Simulation summary

crystal & space group & case & theory & remark & conduction-band effective mass [m_0] \\
\hline
SnGe2SiO8 & P3m1 & - & AM05 & - & 0.39 \\
Li2CuTeS3I & Cm & +2% biaxial strain in the (010) plane, other dimensions held & PBE+D3 & - & 0.40 \\
chalcopyrite zinc silicon arsenide & - & - & GGA-PBEsol & - & 0.34 \\
rubidium fluorosulfite & P2_1/m & +2% (001) biaxial strain, out-of-plane dimension fixed & PBEsol+D3 & doubtful & 2.03 \\